HfC [Fm-3m, #225], vacancy-assisted Na migration, on Hf's site, paired with a vacancy of Hf, rich limits set by the pure elements or spontaneous vacancies, ignoring other compounds
functional: RPBE on r²SCAN geometries
remark: the same calculation in r2SCAN missed its lab check; a lower path may be missing; diffusion in real samples may be far faster
activation energy of diffusion with equilibrium vacancies, Hf-rich: 9.97 eV
activation energy of diffusion with equilibrium vacancies, C-rich: 8.85 eV

MoSi2 [I4/mmm, #139], vacancy-assisted Cr migration, on Mo's site, paired with a vacancy of Mo, rich limits set by the pure elements or spontaneous vacancies, ignoring other compounds
functional: r2SCAN
remark: this method missed its lab check; may not be converged with the cell's size; an upper bound; diffusion in real samples may be far faster
activation energy of diffusion with equilibrium vacancies, Mo-rich: 10.34 eV
activation energy of diffusion with equilibrium vacancies, Si-rich: 8.92 eV

Mo3Si [Pm-3n, #223], vacancy-assisted Mn migration, on Mo's site, paired with a vacancy of Mo, rich limits set by the pure elements or spontaneous vacancies, ignoring other compounds
functional: PBEsol on r²SCAN geometries
remark: the same calculation in r2SCAN missed its lab check; an upper bound; diffusion in real samples may be far faster
activation energy of diffusion with equilibrium vacancies, Mo-rich: 4.67 eV
activation energy of diffusion with equilibrium vacancies, Si-rich: 4.17 eV

NbN [P-6m2], Hf migration by the vacancy mechanism, on Nb's site, paired with a vacancy of Nb, rich limits set by the pure elements or spontaneous vacancies, ignoring other compounds
functional: RPBE on r²SCAN geometries
remark: the same calculation in r2SCAN missed its lab check; diffusion in real samples may be far faster
activation energy of diffusion with equilibrium vacancies, Nb-rich: 5.69 eV
activation energy of diffusion with equilibrium vacancies, N-rich: 3.78 eV